Q: What does harmonic transition-state theory on optB88-vdW//rev-vdW-DF2 give for the reaction AlH(CH3)2* → AlH(CH3)* + CH3* on Al/Ni-terminated NiAl(110) precovered with 2.4 (Cp) per nm² (1.64 nm² cell) (remark: the same calculation in rev-vdW-DF2 missed its lab check on clean surfaces' barriers; the search may have missed a lower arrangement of the layer)?
A: The log₁₀(k_−1/s⁻¹), reverse step, per site with θ = 1 for each reacting adsorbate, T = 300 °C is 10.4.

Q: What does harmonic transition-state theory on rev-vdW-DF2 give for the reaction Rh(EtCp)(cod)* + H* → Rh(cod)* + EtCpH* on Rh(211) (EtCpH: 1-ethylcyclopentadiene, cod: 1,5-cyclooctadiene) (remark: this method missed its lab check on barriers; the saddle is only one stage's, and another may be higher; a lower path, on which other bonds change too, may exist; the barrier may be far too high, as the path may not begin at the reactant's lowest pose; DFT didn't follow the whole path)?
A: The log₁₀(k_−1/s⁻¹), reverse step, per site with θ = 1 for each reacting adsorbate, T = 300 °C is -7.8.

Q: What does harmonic transition-state theory on r2SCAN+rVV10//rev-vdW-DF2 give for the reaction SiH3SiH2SiH2* → SiH2SiH2* + SiH3* on Ni/Si-terminated NiSi(010) (axes b < a < c) (remark: the same calculation in rev-vdW-DF2 missed its lab check on barriers; a pose with a barely broken bond is lower)?
A: The log₁₀(k_−1/s⁻¹), reverse step, per site with θ = 1 for each reacting adsorbate, T = 300 °C is 4.2.

Task: estimate the harmonic transition-state theory on r2SCAN+rVV10//rev-vdW-DF2 result for the reaction CH* → C* + H* on Si-terminated HfSi(210) (axes b < c < a) (remark: the same calculation in rev-vdW-DF2 missed its lab check on barriers; the surface itself rearranges).
Answer: log₁₀(k_−1/s⁻¹), reverse step, per site with θ = 1 for each reacting adsorbate, T = 300 °C 5.5